HfCl4 adsorbed on a full inhibitor layer of butanoic acid (bound by nPrCOOH → C4H7O2* + ½ H2; 6.1 per nm²) on pristine Cu(111) (1.48 nm² surface unit cell, gas-phase pressure of 10 Pa) was studied in transition-state theory on rev-vdW-DF2//r²SCAN+rVV10 (remark: not checked against measurements; with estimated vibrations), where its log10 of the equilibrium fractional coverage of the molecular (non-dissociated) precursor state at 250 °C, ignoring its reactions equals -10.3.
Within transition-state theory on ωB97M-V//r²SCAN+rVV10, the reaction O-H* + MoO2Cl2 → O-MoO2Cl* + HCl at a full inhibitor layer of octylphosphonic acid (bound by OctPO3H2 + OH* → PC8H18O3* + H2O; 4.1 per nm²), less one molecule per cell, on amorphous SiO2 with 4.1 OH per nm² (1.45 nm² cell, gas at 10 Pa) (remark: not checked against measurements; from a constrained structure, not a true saddle; one patch of a glass that a learned potential made; the reference layer relaxed to a lower form; the slab has a lower form; the top may be a constrained point on the way into the layer; with estimated vibrations) is found to have an Arrhenius activation energy for reaction from the adsorbed state (400 °C) of 0.19 eV, a base-10 logarithm of the unimolecular rate constant from the adsorbed state in s⁻¹ at 400 °C of 10.7, a log10(k_rev/s⁻¹) at 400 °C of 9.9 and a log10 of the reaction probability per impingement at T = 400 °C of -3.5.
Within rev-vdW-DF2//r²SCAN+rVV10, MoCl5 adsorbed on amorphous HfO2 with 6.7 F per nm² (1.19 nm² cell) (remark: not checked against measurements; one patch of a glass that a learned potential made; the slab has a lower form) is found to have an E_ads of the molecule (negative = bound) of -1.35 eV.
The reaction Hf(MeCp)2Me(OMe) → C14H19HfO* + H* (by C-H scission; Hf(MeCp)2Me(OMe) = methoxo(methyl)bis(methylcyclopentadienyl)hafnium) on pristine Ru(0001) (1.01 nm² of surface per supercell) was studied in rev-vdW-DF2//r²SCAN+rVV10 (remark: not checked against measurements; other bonds change too), where its reaction energy to the adsorbed products, relative to the separated reactants equals -2.58 eV.
The reaction MoCp2H2 → C10H11Mo* + H* (by C-H scission; MoCp2H2 = bis(cyclopentadienyl)dihydridomolybdenum) at a full inhibitor layer of butanethiol (bound by BuSH → C4H9S* + ½ H2; 6.1 per nm²), less one molecule per cell, on pristine W(110) (1.48 nm² of surface per supercell) was studied in rev-vdW-DF2//r²SCAN+rVV10 (remark: not checked against measurements; an unconfirmed saddle; the inhibitors move aside, over an unknown barrier; the reference layer relaxed to a lower form), where its transition-state energy relative to the separated reactants equals 0.83 eV and its energy barrier with respect to the adsorbed state equals 1.29 eV.
TiI4 adsorbed on a full inhibitor layer of butanethiol (bound by BuSH → C4H9S* + ½ H2; 5.6 per nm²) on clean (100) surface of TiN (1.78 nm² surface unit cell, gas-phase pressure of 10 Pa) was studied in transition-state theory on rev-vdW-DF2//r²SCAN+rVV10 (remark: not checked against measurements; its electronic state is in doubt; the reference layer relaxed to a lower form; with estimated vibrations), where its log10 of the equilibrium fractional coverage of the molecular (non-dissociated) precursor state at 400 °C, ignoring its reactions equals -11.5.